First-principles data

r²SCAN + spin-orbit coupling run on SnNi4Lu (space group F-43m, No. 216), r2SCAN structure finished: product of bulk resistivity and electron mean free path, ρ₀λ, for constant mean free path = 15.9 ×10⁻¹⁶ Ω m²
r²SCAN + spin-orbit coupling run on B2 ZrRu (space group Pm-3m), r2SCAN structure finished: product of bulk resistivity and electron mean free path, ρ₀λ, for constant mean free path = 17.5 ×10⁻¹⁶ Ω m²
TASK run on B2 GaRu (remark: not checked against measurements) finished: product of bulk resistivity and electron mean free path, ρ₀λ, for constant mean free path = 5.85 ×10⁻¹⁶ Ω m²
DFT-HSE06 run on LaCuPb (space group P63/mmc), r2SCAN structure finished: (ρ₀λ)_a, constant mean free path = 48.8 ×10⁻¹⁶ Ω m², resistivity–mean free path product for transport along c, constant-λ approximation = 86.0 ×10⁻¹⁶ Ω m², resistivity times electron mean free path (same λ for all states, from the directional mean of the conductivity) = 57.0 ×10⁻¹⁶ Ω m²
LAK run on Ag2LaSi2 (space group I4/mmm, No. 139), r2SCAN structure finished: (ρ₀λ)_a, constant mean free path = 21.9 ×10⁻¹⁶ Ω m², resistivity–mean free path product for transport along c, constant-λ approximation = 19.2 ×10⁻¹⁶ Ω m², resistivity times electron mean free path (same λ for all states, from the directional mean of the conductivity) = 20.9 ×10⁻¹⁶ Ω m²
DFT-r2SCAN run on B1 silver fluoride, r2SCAN structure (remark: its Fermi surface is small, so slight doping could change this greatly; it has a gap, or nearly one, in some functional, so may be no metal; the lattice has imaginary phonons at 295 K in one or more functionals) finished: product of bulk resistivity and electron mean free path, ρ₀λ, for constant mean free path = 516 ×10⁻¹⁶ Ω m²
DFT-HSE06 run on D022 Pd3Ta, r2SCAN structure finished: (ρ₀λ)_a, constant mean free path = 13.6 ×10⁻¹⁶ Ω m², resistivity–mean free path product for transport along c, constant-λ approximation = 19.1 ×10⁻¹⁶ Ω m², resistivity times electron mean free path (same λ for all states, from the directional mean of the conductivity) = 15.0 ×10⁻¹⁶ Ω m²
DFT-HSE06 run on Ni2CaGe2 (space group I4/mmm, No. 139), r2SCAN structure finished: (ρ₀λ)_a, constant mean free path = 9.13 ×10⁻¹⁶ Ω m², resistivity–mean free path product for transport along c, constant-λ approximation = 11.0 ×10⁻¹⁶ Ω m², resistivity times electron mean free path (same λ for all states, from the directional mean of the conductivity) = 9.67 ×10⁻¹⁶ Ω m²
LAK run on Bi3Sr2 (space group Pnna, No. 52), r2SCAN structure, axes c < b < a (remark: without dispersion, so weakly bound layers or chains may lie too far apart) finished: (ρ₀λ)_a, constant mean free path = 145 ×10⁻¹⁶ Ω m², (ρ₀λ)_b, constant mean free path = 29.5 ×10⁻¹⁶ Ω m², resistivity–mean free path product for transport along c, constant-λ approximation = 32.2 ×10⁻¹⁶ Ω m², resistivity times electron mean free path (same λ for all states, from the directional mean of the conductivity) = 41.7 ×10⁻¹⁶ Ω m²
LAK run on B2 CdAu (space group Pm-3m, No. 221) (remark: not checked against measurements; the lattice has imaginary phonons at 295 K in one or more functionals) finished: product of bulk resistivity and electron mean free path, ρ₀λ, for constant mean free path = 9.34 ×10⁻¹⁶ Ω m²
r²SCAN + spin-orbit coupling run on NiLuSi2 (space group Cmcm, No. 63), r2SCAN structure, axes a < c < b finished: (ρ₀λ)_a, constant mean free path = 13.1 ×10⁻¹⁶ Ω m², (ρ₀λ)_b, constant mean free path = 19.7 ×10⁻¹⁶ Ω m², resistivity–mean free path product for transport along c, constant-λ approximation = 12.2 ×10⁻¹⁶ Ω m², resistivity times electron mean free path (same λ for all states, from the directional mean of the conductivity) = 14.3 ×10⁻¹⁶ Ω m²
LAK run on Ru2LaSi2 (space group I4/mmm, No. 139), r2SCAN structure finished: (ρ₀λ)_a, constant mean free path = 23.9 ×10⁻¹⁶ Ω m², resistivity–mean free path product for transport along c, constant-λ approximation = 10.3 ×10⁻¹⁶ Ω m², resistivity times electron mean free path (same λ for all states, from the directional mean of the conductivity) = 16.6 ×10⁻¹⁶ Ω m²
DFT-HSE06 run on AlPtHf (space group P-62c, No. 190), r2SCAN structure finished: (ρ₀λ)_a, constant mean free path = 54.6 ×10⁻¹⁶ Ω m², resistivity–mean free path product for transport along c, constant-λ approximation = 18.8 ×10⁻¹⁶ Ω m², resistivity times electron mean free path (same λ for all states, from the directional mean of the conductivity) = 33.4 ×10⁻¹⁶ Ω m²
LAK run on orthorhombic OsB2 (space group Pmmn), r2SCAN structure, axes a < c < b finished: (ρ₀λ)_a, constant mean free path = 18.7 ×10⁻¹⁶ Ω m², (ρ₀λ)_b, constant mean free path = 12.3 ×10⁻¹⁶ Ω m², resistivity–mean free path product for transport along c, constant-λ approximation = 16.6 ×10⁻¹⁶ Ω m², resistivity times electron mean free path (same λ for all states, from the directional mean of the conductivity) = 15.4 ×10⁻¹⁶ Ω m²
DFT-r2SCAN run on AuCu I, r2SCAN structure (remark: the lattice has imaginary phonons at 295 K in one or more functionals) finished: (ρ₀λ)_a, constant mean free path = 7.57 ×10⁻¹⁶ Ω m², resistivity–mean free path product for transport along c, constant-λ approximation = 8.89 ×10⁻¹⁶ Ω m², resistivity times electron mean free path (same λ for all states, from the directional mean of the conductivity) = 7.96 ×10⁻¹⁶ Ω m²
DFT-r2SCAN run on Pt2Te3 (space group R-3m), r2SCAN structure (remark: without dispersion, so weakly bound layers or chains may lie too far apart) finished: (ρ₀λ)_a, constant mean free path = 23.3 ×10⁻¹⁶ Ω m², resistivity–mean free path product for transport along c, constant-λ approximation = 78.7 ×10⁻¹⁶ Ω m², resistivity times electron mean free path (same λ for all states, from the directional mean of the conductivity) = 30.5 ×10⁻¹⁶ Ω m²